Simulation summary

Sb adatom on free-standing 1L 1H-WSe₂ with one top-face Se atom exchanged for O, adsorbed state reached from the upper face, periodic substrate layer of 81 atoms; r²SCAN+rVV10; highest filled level relative to the vacuum (on the atom's side) -5.38 eV; lowest empty level relative to the vacuum (on the atom's side) -3.74 eV
single Cr adatom on a free-standing pristine 1T-PtSe₂ monolayer, landing site, 48 atoms in the sheet supercell; r²SCAN+rVV10; highest filled level relative to the vacuum (on the atom's side) -4.78 eV; lowest empty level relative to the vacuum (on the atom's side) -4.14 eV
single V adatom on a free-standing pristine 1T-ZrS₂ monolayer, landing site, 48 atoms in the sheet supercell; r²SCAN+rVV10 (remark: the spin state depends on the k-mesh); highest filled level relative to the vacuum (on the atom's side) -5.05 eV; lowest empty level relative to the vacuum (on the atom's side) -4.88 eV
one Pd atom on free-standing monolayer 1H-MoS2 with two neighbouring empty S columns, where it lands, in a periodic sheet of 77 atoms; HSE06+rVV10 on r²SCAN+rVV10 geometries; highest filled level relative to the vacuum (on the atom's side) -6.13 eV; lowest empty level relative to the vacuum (on the atom's side) -4.93 eV
Re (single atom) / free-standing 1L h-BN with tetravacancy (1 B + 3 adjacent atoms missing), landing site, 68 atoms in the sheet supercell; HSE06+rVV10 on r²SCAN+rVV10 geometries; highest filled level relative to the vacuum (on the atom's side) -5.01 eV; lowest empty level relative to the vacuum (on the atom's side) -2.70 eV
lone lithium atom on a free-standing one-layer GaSe membrane with one missing Se atom in the top face, adsorbed state reached from the upper face, periodic substrate layer of 63 atoms; r²SCAN+rVV10; highest filled level relative to the vacuum (on the atom's side) -4.56 eV; lowest empty level relative to the vacuum (on the atom's side) -3.99 eV
one Sn atom on free-standing monolayer 1H-WS2 with two neighbouring empty S columns, where it lands, in a periodic sheet of 77 atoms; HSE06+rVV10 on r²SCAN+rVV10 geometries; highest filled level relative to the vacuum (on the atom's side) -5.90 eV; lowest empty level relative to the vacuum (on the atom's side) -4.78 eV
one Zn atom on suspended single-layer 1T-HfS₂ with a closest-spaced pair of V_S, one per face, landing site, 46 atoms in the sheet supercell; HSE06+rVV10 on r²SCAN+rVV10 geometries (remark: the spin state depends on the k-mesh); highest filled level relative to the vacuum (on the atom's side) -4.96 eV; lowest empty level relative to the vacuum (on the atom's side) -4.65 eV
single Ga atom on freestanding 1H-WSe₂ monolayer with an Se divacancy formed by removing the top and bottom Se atoms of one column, landing site, 79 atoms in the sheet supercell; r²SCAN+rVV10; highest filled level relative to the vacuum (on the atom's side) -4.71 eV; lowest empty level relative to the vacuum (on the atom's side) -4.30 eV
one Bi atom on a free-standing h-BN sheet, one layer thick, with a 21.8° grain boundary built from 5-7 dislocation cores with N-N bonds, adsorbed state reached from the upper face, periodic substrate layer of 96 atoms; HSE06+rVV10 on r²SCAN+rVV10 geometries (remark: the cell has a second, opposite boundary); highest filled level relative to the vacuum (on the atom's side) -5.76 eV; lowest empty level relative to the vacuum (on the atom's side) -2.94 eV
single In atom on freestanding monolayer 1H-MoS₂ with one Mo and its six coordinating S atoms removed, landing site, 74 atoms in the sheet supercell; HSE06+rVV10 on r²SCAN+rVV10 geometries; highest filled level relative to the vacuum (on the atom's side) -6.19 eV; lowest empty level relative to the vacuum (on the atom's side) -5.34 eV
Au single atom on pristine GaS monolayer, free-standing, landing site, 64 atoms in the sheet supercell; r²SCAN+rVV10; highest filled level relative to the vacuum (on the atom's side) -5.17 eV; lowest empty level relative to the vacuum (on the atom's side) -4.19 eV